Computed values

Task: estimate the r2SCAN result for cubic Ca21Bi8Br18(110) surface (space group Fm-3m).
Answer: surface energy γ 0.44 J m-2